| compound | space group | theory | result |
|---|---|---|---|
| Co5Zn4 | I4/mmm | r2SCAN meta-GGA | interband ε2 (3 eV) 11; interband ε2 (5 eV) 8.9 |
| orthorhombic La2Ir2Au intermetallic | #71 | r2SCAN meta-GGA | interband ε2 (0.5 eV) 43; interband ε2 (0.75 eV) 40; interband ε2 (1 eV) 27; interband ε2 (1.25 eV) 19; interband ε2 (1.5 eV) 22; interband ε2 (2 eV) 14 |
| Mg6Ir5Cu | Cmmm | r2SCAN meta-GGA | interband ε2 (0.5 eV) 94; interband ε2 (0.75 eV) 47; interband ε2 (1 eV) 29; interband ε2 (1.25 eV) 19; interband ε2 (1.5 eV) 17; interband ε2 (2 eV) 14 |
| cubic SrLaPt4 intermetallic | #216 | r2SCAN meta-GGA | interband ε2 (3 eV) 16; interband ε2 (5 eV) 8.1 |